Simulation summary

- rhombohedral iron vanadium oxide Fe3VO6 (space group R3), start: HSE06: DFT (HSE06) band gap of the HSE06 run from which G0W0 starts 2.08 eV
- ZnCrF6 (space group R-3), start: HSE06: DFT (HSE06) band gap of the HSE06 run from which G0W0 starts 3.11 eV
- orthorhombic FeSnO2F2 (space group Pmn21), start: HSE06: DFT (HSE06) band gap of the HSE06 run from which G0W0 starts 1.32 eV
- CuCr3O6 (space group R3), start: HSE06: DFT (HSE06) band gap of the HSE06 run from which G0W0 starts 1.54 eV
- tetragonal chromium antimonate (CrSbO4) (space group I41md), start: HSE06: DFT (HSE06) band gap of the HSE06 run from which G0W0 starts 2.76 eV
- NiCoF6 (space group R-3), start: HSE06: DFT (HSE06) band gap of the HSE06 run from which G0W0 starts 2.61 eV
- NiAs-type manganese selenide: DFT (HSE06) band gap of the HSE06 run from which G0W0 starts 2.16 eV
- rutile-type iron(II) fluoride, start: HSE06: DFT (HSE06) band gap of the HSE06 run from which G0W0 starts 3.62 eV
- LiNbO3-type manganese metastannate, start: HSE06: DFT (HSE06) band gap of the HSE06 run from which G0W0 starts 2.03 eV
- monoclinic cadmium vanadium fluoride CdVF4 (space group P21/c), start: HSE06: DFT (HSE06) band gap of the HSE06 run from which G0W0 starts 1.47 eV
- ilmenite-type manganese metagermanate, start: HSE06: DFT (HSE06) band gap of the HSE06 run from which G0W0 starts 3.55 eV
- monoclinic cadmium chromium fluoride CdCrF4 (space group P21/c), start: HSE06: DFT (HSE06) band gap of the HSE06 run from which G0W0 starts 1.95 eV
- tetragonal rubidium lithium manganese oxide RbLiMnO2 (space group I-4m2), start: HSE06: DFT (HSE06) band gap of the HSE06 run from which G0W0 starts 2.52 eV
- tetragonal lithium manganese tin oxide Li2MnSnO4 (space group I-4m2): DFT (HSE06) band gap of the HSE06 run from which G0W0 starts 2.04 eV
- γ-LiFeO2 (space group I41/amd): DFT (HSE06) band gap of the HSE06 run from which G0W0 starts 3.41 eV
- monoclinic sodium nickel platinum oxide Na3Ni3PtO8 (space group C2/m), start: HSE06: DFT (HSE06) band gap of the HSE06 run from which G0W0 starts 1.55 eV
- tetragonal zinc manganese oxide ZnMn4O5 (space group I-4), start: HSE06: DFT (HSE06) band gap of the HSE06 run from which G0W0 starts 1.80 eV
- monoclinic Mn2Ge3O8 (space group C2/m), start: HSE06: DFT (HSE06) band gap of the HSE06 run from which G0W0 starts 3.30 eV
- calcite-type chromium borate: DFT (HSE06) band gap of the HSE06 run from which G0W0 starts 4.26 eV
- α-chromium oxyhydroxide (space group R-3m), start: HSE06: DFT (HSE06) band gap of the HSE06 run from which G0W0 starts 4.81 eV
- monoclinic chromium(II) fluoride (CrF2) (space group P21/c): DFT (HSE06) band gap of the HSE06 run from which G0W0 starts 3.67 eV
- monoclinic iron(II) oxide (FeO) (space group P21/c), start: HSE06: DFT (HSE06) band gap of the HSE06 run from which G0W0 starts 1.99 eV
- rhombohedral lead nickelate (PbNiO3) (space group R3c), start: HSE06: DFT (HSE06) band gap of the HSE06 run from which G0W0 starts 1.08 eV
- rhombohedral nickel trifluoride (NiF3) (space group R-3): DFT (HSE06) band gap of the HSE06 run from which G0W0 starts 2.41 eV